Simulation summary

clean ruthenium (0001) surface, reaction HfCl4 → HfCl3* + Cl* at a full inhibitor layer of CF3C2H4SH (bound by CF3C2H4SH → C3H4SF3* + ½ H2; 5.7 per nm²), less one molecule per cell,, in-plane cell area 1.57 nm², pressure of the gas 10 Pa by transition-state theory on r2SCAN+rVV10 (remark: not checked against measurements; from a constrained structure, not a true saddle; the inhibitors move aside, over an unknown barrier; the reference layer relaxed to a lower form; the top may be a constrained point on the way into the layer; with estimated vibrations) -> log10(A / s⁻¹) for the reaction from the adsorbed state at 250 °C 12.4, log k (base 10, k in s⁻¹) for the surface reaction from the adsorbed state at 250 °C 4.5
SiO₂ (amorphous, dried, strained exposed Si, 1.4 free OH/nm²), reaction O-[C3H9Si]* + HfCl4 → O-HfCl3* + [C3H9Si]Cl at a full inhibitor layer of (dimethylamino)trimethylsilane (bound by SiMe3(NMe2) → SiC3H9* + C2H6N*; 0.7 per nm²), in-plane cell area 1.45 nm², pressure of the gas 10 Pa by transition-state theory on r2SCAN+rVV10 (remark: not checked against measurements; one patch of a glass that a learned potential made; the slab has a lower form; with estimated vibrations) -> log10(A / s⁻¹) for the reaction from the adsorbed state at 250 °C 13.1, log k (base 10, k in s⁻¹) for the surface reaction from the adsorbed state at 250 °C -8.4